DFT (r2SCAN) run on GaSb (F-43m) with In on 3.12% of the Ga sites (5.5×10²⁰ cm⁻³), periodic array of neutral dopants, at the undoped r2SCAN+rVV10 lattice, no spin-orbit coupling (remark: not checked against measurements) finished: doping-induced valence band edge shift (aligned at the host cores) = 0.011 eV, VBM spectral weight = 99 %, In-projected weight of the valence-band edge = 0.9 %, CBM energy of the doped crystal relative to the pristine CBM, after alignment at the host cores = 0.028 eV, unfolded spectral weight of the conduction band minimum = 98 %, In character at the bottom of the conduction band = 0.6 %
ωB97X-D3(BJ) run on gas-phase ligand exchange between Hf(C2H5)Cl3 and Zn(C2H5)2 to form Hf(C2H5)2Cl2 and Zn(C2H5)Cl finished: internuclear separation of the reacting Hf–Cl bond in the first reactant = 2.33 Å, Mayer bond order of the reacting Hf-Cl bond in the first reactant = 1.13, Hirshfeld charge of Hf in the first reactant = 0.67 e, R_Zn–C (reacting bond in reactant 2) = 1.96 Å, Zn-C Mayer BO (reacting bond, reactant 2) = 0.97, zinc partial charge in reactant 2 (Hirshfeld scheme) = 0.48 e
RPBE on r2SCAN geometries run on WC (P-6m2), Rh migration by the interstitial mechanism (remark: not checked against measurements) finished: migration barrier within the (001) plane = 1.11 eV, upper bound on the 3D migration barrier = 3.65 eV, formation energy of the highest transition state for Rh migration, referenced to bulk Rh = 11.40 eV
DFT (r2SCAN) run on Hf (P63/mmc), Mn on Hf's site at the I2 stacking fault on (0001) finished: magnetic moment of Mn at the site nearest the fault plane = 3.97 μB, μ(Mn) far from the fault = 3.97 μB
r2SCAN on HSE06 geometries run on α-aluminium oxide, Pd_Al, charge 0, spin 1/2, about C1 symmetry, nucleus: Pd with 6 O at 1.98 to 2.14 Å, part of the defect and with the most spin (remark: transition-metal guests' couplings missed their lab check; the orbital term is left out, and may be large) finished: axial term (A∥ − a)/2 of the hyperfine interaction with the palladium-105 nucleus = -36.7 MHz
r2SCAN on HSE06 geometries run on 3C-carborundum (No. 216), Be_Si, 3C polytype, charge -1, spin 1/2, about C3v symmetry, nucleus: Si with 4 C at 1.88 to 1.89 Å, 4.64 Å from the atom with the most spin, mean of 3 alike (remark: the isotropic part lacks core polarization) finished: ²⁹Si Fermi contact term = -2.41 MHz, ²⁹Si dipolar hyperfine coupling T (A∥ = a_iso + 2T) = -1.08 MHz
r2SCAN+rVV10 run on Mo(110) (clean surface), C atom (bonded to N and 3 C) of intact adsorbed tBuNH2, θ = 0.89 nm⁻² finished: interatomic distance between bonded C and N atoms = 1.50 Å, d_min(C–C) = 1.52 Å, maximum C–C bond length = 1.53 Å, height relative to the topmost heavy atom of the surface before adsorption = 3.5 Å
HISS run on cubic yttrium(III) oxide, Bi_Y, at the Y site with 6 O neighbors (average distance 2.28 Å), spin moment 0 μB in the -2 charge state and 1 μB in the -3 charge state, with the -3 charge state in a metastable structure (remark: one charge is never the lowest (negative U); from an extrapolated curve; such barriers missed their lab check, and real ones can be far lower) finished: electron capture barrier from Marcus theory (initial charge state -2) = 0.35 eV
r2SCAN-D4//ωB97X-D3(BJ) run on gaseous Rh(CH3CH2O)Cl2 finished: singlet–triplet energy difference (triplet minus singlet) = -1.1 kJ mol⁻¹
DFT (r2SCAN) run on dangling bond on twofold Si-coordinated N with F added near the Si3N4/Si(001) interface, 4.1 Å from interface 2 on the amorphous Si3N4 side (remark: one site in one model; shallow levels aren't counted; a lower structure may be missing) finished: stable charge state throughout the Si band gap = 0.00 e
HSE06-D3(BJ)//r2SCAN+rVV10 run on Si(110), with one H on each top Si atom, etch step (*Si)Si(OH)3 + H2O(g) → *SiH + Si(OH)4(g) (H2O breaking the last Si-Si back bond; once the site has reacted with 2 H2O), 1.25 nm² cell (remark: not checked against measurements; may include the relief of strain in an etched pit) finished: ΔE (separated reactants → separated products) = -2.23 eV, final-state energy relative to the separated reactants (products still adsorbed) = -2.66 eV, energy required to desorb the volatile reaction product = 0.43 eV
r2SCAN on r2SCAN+rVV10 geometries run on La2O3(0001) (hexagonal phase, clean surface), surface O atom (bonded to 4 La; 0.8 Å below the adsorbate-free surface's top heavy atom) beside intact adsorbed acetic acid, θ = 0.83 nm⁻² (remark: at best metastable, as a reacted form is lower) finished: Bader charge on O in the ground state = -1.36 e
harmonic transition-state theory on RPBE//rev-vdW-DF2 run on reaction Al(C2H5)2(Cp)* → Al(C2H5)2* + (Cp)* on Al/Cu-terminated θ-CuAl2(101) finished: log10(k_f/s⁻¹) at 200 °C = 9.6, log10(k_f/s⁻¹) at 300 °C = 10.2, log10(k_f/s⁻¹) at 400 °C = 10.6, log10 k_b (s⁻¹ per site, unit coverages) at 300 °C = 7.9, log10 of the reactive uptake coefficient per gas-surface collision at T = 300 °C = -8.5
r2SCAN+rVV10 run on clean monoclinic HfO2(001) surface, C atom (in C6H16NSi; bonded to H, N and 2 C; one of 2 alike) of reacted SiH3(NiPr2) (split into C6H16NSi (on Hf and O) and H (on Hf)), θ = 0.95 nm⁻² (remark: the surface is metastable, as it has a lower form; other products may be lower) finished: interatomic distance between bonded C and H atoms = 1.09 Å, interatomic distance between bonded C and N atoms = 1.48 Å, d_C-C = 1.53 Å, height relative to the topmost heavy atom of the surface before adsorption = 3.0 Å
binary-encounter-Bethe (BEB) theory on G0W0 levels//ωB97X-D3(BJ) run on gaseous PMe2Ph, name: dimethyl(phenyl)phosphine (remark: this method missed its lab check) finished: maximum total electron-impact ionization cross section = 24.6 Å²
transition-state theory with Eckart tunneling on r2SCAN-D4//ωB97X-D3(BJ) run on gas-phase addition Mo((CH3)3CN)2Cl2 + SiH4 → Mo((CH3)3CNH)((CH3)3CN)(SiH3)Cl2 (remark: not checked against measurements; may be far slower at low pressure) finished: log10 k_HPL at 100 °C (k in cm³/molecule/s) = -30.5, log10 k_HPL at 200 °C (k in cm³/molecule/s) = -27.1, log10 k_HPL at 300 °C (k in cm³/molecule/s) = -24.7, log10 k_HPL at 400 °C (k in cm³/molecule/s) = -23.0
DFT (r2SCAN) run on amorphous mixed oxide of indium, gallium and zinc in the atomic proportions 5:1:6, O atom (bonded to 2 In and 1 Ga; 3.87 Å from the defect) at interstitial H (charge -1; as H on metal; nearest metals Zn at 1.6 Å, In at 2.0 Å, Zn at 2.4 Å, Zn at 2.6 Å and Zn at 3.2 Å) (remark: such values missed their lab check; a learned potential made the glass; usually not the lowest form at this charge; includes a lasting rearrangement of the glass) finished: ¹⁷O NMR quadrupolar coupling parameter C_Q = -5.02 MHz, asymmetry η_Q of the quadrupole coupling tensor = 0.76
DFT (r2SCAN) run on amorphous mixed oxide of indium, gallium and zinc in the atomic proportions 1:1:4, O atom (bonded to 4 Zn at 1.93 to 2.01 Å), defect-free, melt-quenched sample 5 (remark: such values missed their lab check; a learned potential made the glass) finished: ¹⁷O NMR quadrupolar coupling parameter C_Q = 2.82 MHz, asymmetry η_Q of the quadrupole coupling tensor = 0.36
r2SCAN+rVV10 on rescaled rev-vdW-DF2 geometries run on Cu-doped Ru(10-11) (one substitutional dopant, site 0.3 Å below the surface) (remark: the same calculation in rev-vdW-DF2 missed its lab check on pure metals) finished: substitutional energy of Cu at the Ru site (μ_Cu and μ_Ru from the pure solids) = 0.00 eV, E_seg (vs. equivalent site 4.4 Å deep, negative when this site is preferred) = -0.89 eV
r2SCAN+rVV10 run on SiH3(NiPr2) on substrate-free monolayer h-BN, intact molecule, surface coverage 0.74 nm^-2 finished: E_def(surface) = 0.00 eV, E_def(adsorbate) = 0.01 eV, ΔE_int of the deformed adsorbate and slab = -0.53 eV, E_c^nl contribution to E_ads = -0.36 eV
DFT (r2SCAN) run on barium difluoride (BaF2) (No. 225), CaF2-type, under pure shear stress on (111) along [11-2] finished: true shear stress τ at γ = 21% = 5.40 GPa, true shear stress τ at γ = 24.5% = 6.35 GPa
rev-vdW-DF2 run on CH2CH* + O* -> C2H2* + OH* on Ir (100) (remark: not checked against measurements) finished: reaction energy with each species adsorbed separately = -0.79 eV
PBEsol ΔSCF on r2SCAN+rVV10 geometries run on hydroxylated anatase TiO2(001), with 4.7 terminal OH per nm², surface O atom (bonded to H and Ti, and to Al of the adsorbate; donating an H bond to O; level with the adsorbate-free surface's top heavy atom) beside intact adsorbed AlMe2Cl, coverage 0.78 per nm² (remark: its lab check passed, but had no case like this; the real surface's full reconstruction is left out; at best metastable, as a reacted form is lower) finished: O 1s binding energy (referenced to the vacuum level of the adsorbate-free surface, calibrated to one measured line) = 536.98 eV, ΔBE(O 1s) vs. the substrate peak = 1.29 eV
rev-vdW-DF2 run on the reaction Si3H8* → SiH3SiH2SiH2* + H* on Ni/Si-terminated NiSi(111) precovered with 1.7 CH2CHCH2 per nm², 1.16 nm² cell (remark: this method missed its lab check on clean surfaces' barriers; the saddle has no imaginary mode on a rigid slab; the saddle is mainly another motion than the bond's breaking) finished: activation energy from the adsorbed reactant = 0.11 eV, reverse activation barrier from the separately adsorbed products = 1.34 eV
DD-r2SCAN run on zinc-blende gallium(III) arsenide, V_Ga–Si_As center, M_tot = 1 μ_B at q = -1, M_tot = 0 μ_B at q = -2 (remark: one charge is never the lowest (negative U)) finished: (-2/-1) charge transition level above the VBM = 0.46 eV, (-2/-1) charge transition level below the CBM = 0.88 eV
hybrid DFT (HSE06) run on carbon (C) (No. 227), Mg_C–Be_C center, lowest formation energy configuration for each q finished: lowest principal elastic dipole moment at charge 0 (positive sign: defect expands the lattice) = 22.9 eV, intermediate principal elastic dipole component, charge 0 (sign convention: positive = expansive) = 34.3 eV, highest principal component of the elastic dipole tensor, P_max (charge state 0, positive for expansion of the host) = 34.3 eV
LAK on r2SCAN geometries run on indium zinc oxide (amorphous, 5 In per 1 Zn), O atom (bonded to 3 In; 3.97 Å from the defect) at an O vacancy (charge +2; the missing O was bonded to 3 In and 1 Zn; nearest metals Zn at 1.3 Å, In at 2.3 Å, In at 2.4 Å, In at 2.9 Å and Zn at 3.2 Å) (remark: such values missed their lab check; a learned potential made the glass; includes a lasting rearrangement of the glass) finished: ¹⁷O NMR quadrupolar coupling parameter C_Q = 4.61 MHz
LC-ωPBE-D3(BJ)/SMD//B3LYP-D4 run on aqueous reaction of water with the AlP model cluster Al(OH)2(H2O)-PH2 that breaks the Al–P bond, hydrolysis in pure water, 3 additional explicit water molecules (remark: this method missed its lab check; the change with temperature is unreliable; the metal has fewer neighbors than in many solids, so may react far more easily than its film; the metal may hold too few waters; ωB97M-V's barriers on metals are below measured ones) finished: per-bond log10 TST rate (rate in s⁻¹) in water alone at T = 80 °C = 4.3, per-bond log10 TST rate (rate in s⁻¹) in water alone at T = 160 °C = 5.1
r2SCAN+rVV10 run on β-Si3N4(0001) with 6.0 NH2 and 6.0 NH per nm², band of the N-H stretch of weakly hydrogen-bonded NH bonded to two Si (the higher in wavenumber of 2 such; one mode per cell) at the reacting site before the step N-HfCl3* + NH3 → N-HfCl2(NH2)* + HCl (earlier: HfCl4 binds at N-H and loses Cl as HCl), 1.5 nm² cell finished: average length of the stretching bonds = 1.014 Å, Cartesian interatomic force constant along the bond = 40.6 eV/Å², d_HB(H···N) = 2.38 Å
B3LYP-D4/C-PCM run on transition state in the aqueous cleavage of the Ge-H bond of GeH(SiH3)2-H (a cluster model of SiGe) by HF2⁻ with NH4⁺, 3 further explicit waters, etchant at 1 mol/L, its parts already together, direct path with no adduct; at this point: Ge-F forms, Ge-H breaks and H transfer finished: d(Ge–H) for the bond to the leaving group = 1.851 Å, imag. freq. (abs. value) = 532 cm⁻¹, forming Ge–F bond distance = 2.057 Å, angle between the incoming and leaving groups at the reaction center = 179 deg
HISS run on w-aluminium nitride, V_Al–S_N center, M_tot = 1 μ_B at q = -1, M_tot = 0 μ_B at q = -2 (remark: such barriers missed their lab check, and real ones can be far lower) finished: height of the crossing point above the initial-state minimum in the configuration coordinate diagram, electron capture at q = -1 = 2.11 eV, electron capture barrier from Marcus theory (initial charge state -1) = 2.10 eV, Marcus barrier for hole capture in charge state -2 = 1.26 eV
DFT (r2SCAN) run on indium gallium oxide (amorphous, 1 In per 5 Ga), O atom (bonded to 1 In and 2 Ga; 2.72 Å from the defect) at interstitial H (charge -1; as H on metal; nearest metals In at 1.8 Å, Ga at 2.5 Å, Ga at 2.7 Å, Ga at 2.9 Å and Ga at 3.0 Å) (remark: not checked against measurements; a learned potential made the glass; usually not the lowest form at this charge; without the cell's charged background, about 0.2 eV higher per unit of positive charge; with the core hole its sign may differ) finished: ΔE_B(O 1s, initial state) with respect to the pristine-film O average = 0.24 eV, O 1s binding energy shift in the initial-state approximation, relative to the same atom without the defect = -0.46 eV